Formula	Space group	Functional	Result
ScMgRh	I4mm	r2SCAN meta-GGA	mean Bader basin volume (Sc) 12.6 Å³; mean Bader basin volume (Mg) 8.7 Å³; mean Bader basin volume (Rh) 34.0 Å³
Yb<sub>4</sub>OCl<sub>6</sub>	P6<sub>3</sub>mc	r2SCAN meta-GGA	electron mass (in the ab plane) 0.37 m_e; electron mass (along c) 0.34 m_e
ScNi<sub>3</sub>	R-3m	r2SCAN meta-GGA	states at the Fermi level per eV per atom of its element (Sc 3d) 0.49; states at the Fermi level per eV per atom of its element (Ni 3d) 0.74
ordered Mg<sub>0.4</sub>Zn<sub>0.6</sub>	Fdd2	r2SCAN meta-GGA	field gradient Vzz (Mg) 0.64 ×10²¹ V/m²; field gradient's asymmetry (Mg) 0.63; quadrupole coupling size (Mg) 3.10 MHz; highest NQR line (Mg) 0.871 MHz
Ca<sub>2</sub>Ni<sub>3</sub>Si<sub>2</sub>	Pmma	r2SCAN meta-GGA	volume 17.2 Å³ per atom
Ca<sub>14</sub>Si<sub>19</sub>	R-3c	r2SCAN meta-GGA	elastic constant (C11) 120 GPa; elastic constant (C12) 32.8 GPa; elastic constant (C13) 28.2 GPa; elastic constant (C33) 132 GPa; elastic constant (C44) 37.1 GPa; elastic constant (C14) -2.9 GPa
CaIrIn<sub>2</sub>Al<sub>2</sub>	Pmma	r2SCAN meta-GGA	reflectance (450 nm) 61 %; reflectance (550 nm) 57 %; reflectance (633 nm) 54 %; reflectance (650 nm) 53 %
Y<sub>2</sub>NiPtO<sub>6</sub>	P2<sub>1</sub>/c	r2SCAN+U	mean Bader charge (Y) 2.25 e; mean Bader charge (Ni) 1.33 e; mean Bader charge (Pt) 1.51 e; mean Bader charge (O) -1.22 e
Ag<sub>2</sub>Ga<sub>10</sub>Sn	Fmmm	r2SCAN meta-GGA	colour CIELAB (L*) 95; colour CIELAB (a*) 0.00; colour CIELAB (b*) 0.00; colour CIELAB (C*) 0.00
Eu<sub>11</sub>Cd<sub>6</sub>Sb<sub>12</sub>	C2/m	r2SCAN+rVV10	sizes of spin moments (with spin-orbit coupling, Eu) 6.84 μB; net spin moment (with spin-orbit coupling) 76.61 μB per formula unit
Na<sub>4</sub>GaCl<sub>5</sub>	C2/m	r2SCAN meta-GGA	hole mass (at 8° from the normal to the ab plane) 2.5 m_e; hole mass (along b) 2.7 m_e; hole mass (at 8° from a) 7.4 m_e
V<sub>5</sub>Mo<sub>2</sub>Cr<sub>2</sub>	P-1	r2SCAN meta-GGA	mean Bader basin volume (V) 12.0 Å³; mean Bader basin volume (Mo) 17.2 Å³; mean Bader basin volume (Cr) 13.5 Å³
chalcopyrite MgSnP<sub>2</sub>	-	r2SCAN meta-GGA	field gradient Vzz (Mg) 0.37 ×10²¹ V/m²; field gradient's asymmetry (Mg) 0.00; quadrupole coupling size (Mg) 1.78 MHz; highest NQR line (Mg) 0.535 MHz; field gradient Vzz (Sn) 0.125 ×10²¹ V/m²; field gradient's asymmetry (Sn) 0.00
NbVO<sub>4</sub>	P2<sub>1</sub>/c	r2SCAN+U	bulk over shear modulus 2.16; longitudinal sound speed 8.17 km/s; transverse sound speed 4.37 km/s; mean sound speed 4.88 km/s; Debye temperature 657 K; minimum lattice thermal conductivity 1.9 W/(m K)
CaCu<sub>2</sub>In<sub>5</sub>	Immm	r2SCAN meta-GGA	absorption of a small sphere in water (400 to 700 nm) 10 μm²/μm³; absorption of a small sphere in water (700 to 1350 nm) 2.7 μm²/μm³
Na<sub>2</sub>ScInBr<sub>6</sub>	R3	r2SCAN + SOC	valence spin splitting 4 meV; valence spin splitting coefficient α 0.08 eV Å; conduction spin splitting 12 meV; conduction spin splitting coefficient α 0.09 eV Å
CuMnTe<sub>3</sub>	P-1	r2SCAN+rVV10	states at Fermi level with spin-orbit coupling 0.28 per eV per atom
Cs<sub>2</sub>Tl<sub>2</sub>ZnF<sub>6</sub>	C2/m	r2SCAN meta-GGA	hole mass (at 9° from the normal to the ab plane) 2.6 m_e; hole mass (along b) 3.1 m_e; hole mass (at 9° from a) 23 m_e
ScAuSb<sub>2</sub>	Cm	r2SCAN meta-GGA	width of hyperbolic range 0.00 eV; mean interband ε2 from 800 to 2500 nm 37
CaYSn<sub>6</sub>	P4/mmm	r2SCAN meta-GGA	colour CIELAB (L*) 91; colour CIELAB (a*) 0.00; colour CIELAB (b*) 4; colour CIELAB (C*) 4
YCo<sub>2</sub>In	Pmma	r2SCAN meta-GGA	largest spin moment within a sphere 1.92 μB; best other order less best altermagnet -240 meV per magnetic atom
Rb<sub>3</sub>Ba<sub>2</sub>NpS<sub>6</sub>	C2/m	r2SCAN+rVV10	formation energy -1.85 eV per atom
Cs<sub>2</sub>PdCl<sub>2</sub>F<sub>2</sub>	Cmmm	r2SCAN+rVV10 shifted to the HSE06 gap	refractive index at 589 nm (along a) 1.85; refractive index at 589 nm (along b) 1.67; refractive index at 589 nm (along c) 1.63
K<sub>4</sub>BeP<sub>2</sub>	R-3m	r2SCAN+rVV10 shifted to the HSE06 gap	refractive index at long wavelengths 2.12; electronic permittivity 4.49; refractive index at 589 nm 2.37; birefringence at long wavelengths 0.300; birefringence at 589 nm 0.483; onset of direct absorption at 1 per μm 2.62 eV
Zn<sub>4</sub>MnS<sub>5</sub>	P3m1	r2SCAN meta-GGA	Curie Weiss temperature -734 K
La<sub>2</sub>Zn<sub>15</sub>In<sub>2</sub>	R-3m	r2SCAN meta-GGA	states at the Fermi level per eV per atom of its element (La 5d) 0.53; states at the Fermi level per eV per atom of its element (La 4f) 0.11; states at the Fermi level per eV per atom of its element (Zn 3d) 0.005; states at the Fermi level per eV per atom of its element (In 5s) 0.026; states at the Fermi level per eV per atom of its element (In 5p) 0.18
Hf2Pd9Sb	P4/mmm	r2SCAN meta-GGA	interband ε2 (0.5 eV) 20; interband ε2 (0.75 eV) 29; interband ε2 (1 eV) 27; interband ε2 (1.25 eV) 28; interband ε2 (1.5 eV) 26; interband ε2 (2 eV) 33
Zr<sub>6</sub>PtSi<sub>2</sub>	P-62m	r2SCAN meta-GGA	mean Bader charge (Zr) 1.09 e; mean Bader charge (Pt) -2.55 e; mean Bader charge (Si) -2.00 e
C<sub>12</sub>H<sub>19</sub>Cl<sub>3</sub>O<sub>3</sub>Si<sub>2</sub>	P-1	r2SCAN+rVV10	mean Bader basin volume (H) 6.5 Å³; mean Bader basin volume (Si) 4.5 Å³; mean Bader basin volume (C) 10.7 Å³; mean Bader basin volume (O) 13.8 Å³; mean Bader basin volume (Cl) 32.8 Å³
cadmium tellurate (CdTeO<sub>4</sub>)	P2/c	r2SCAN meta-GGA	electron mass (at 19° from [101]) 0.23 m_e; electron mass (along b) 0.28 m_e; electron mass (at 21° from [10−1]) 0.32 m_e
Ba<sub>2</sub>Te<sub>2</sub>Se<sub>5</sub>	Imma	r2SCAN+rVV10	field gradient Vzz (Ba) -5.37 ×10²¹ V/m²; field gradient's asymmetry (Ba) 0.51; quadrupole coupling size (Ba) 30.6 MHz; highest NQR line (Ba) 16.0 MHz
Y<sub>3</sub>Si<sub>5</sub>	Fdd2	r2SCAN meta-GGA	bulk modulus 87 GPa